DFT results

We ran r²SCAN on CsMo2O6 in Cmmm, orthorhombic and found that its formation energy is -2.2 eV/atom. We ran HSE on CaLaAlSiN4 in Pca21 and found that its theoretical band gap is 3.7 eV. When YRh5 in P6/mmm, hexagonal is calculated with r²SCAN, the formation energy is -0.3 eV/atom. We ran r2SCAN+rVV10 on a neutral Te vacancy in AgZnGaTe3 in Cm (Te-rich) and found that its formation energy is 1.8 eV. When Hf2SnN4 in Fd-3m, cubic is calculated with r²SCAN, the magnetic moment is 0.0 μB/atom. We ran r²SCAN on the (0001) surface of CsScAu2Sb2 in P63/mmc (another cut) and found that its surface energy is 0.5 J/m2. We ran r2SCAN+rVV10 on Lu7Pd6 in Pmm2, orthorhombic (remark: the magnetic order is undecided) and found that its magnetic moment is 0.0 μB/atom. When Ni2Sn in P63/mmc is calculated with GGA-PBEsol, the magnetic moment is 0.0 μB/atom. When MgHfNb6O11 in P21/m is calculated with r2SCAN0, the formation energy is -2.7 eV/atom. We ran r²SCAN on Sc2ZrMoN4 in P-1, triclinic and found that its magnetic moment is 0.0 μB/atom. We ran r²SCAN on Er2Mg2Ru in I4/mmm (remark: 4f moments left out) and found that its magnetic moment is 0.0 μB/atom. When BaZnOS in Cmcm, orthorhombic is calculated with r²SCAN, the magnetic moment is 0.0 μB/atom. We ran r²SCAN on Y2MgBe2Si2O10 in P21, monoclinic and found that its density is 3.90 g/cm³, its energy above competing phases is 107 meV/atom and its cohesive energy is 6.50 eV/atom. We ran HSE on HgCdTi2O6 in R3, rhombohedral and found that its volume is 12 Å³/atom. We ran r2SCAN+rVV10 on CsGa(SO4)2 in P-3 and found that its volume is 14 Å³/atom. When the A15 Nb3Ge(211) surface is calculated with r²SCAN, the work function is 3.8 eV.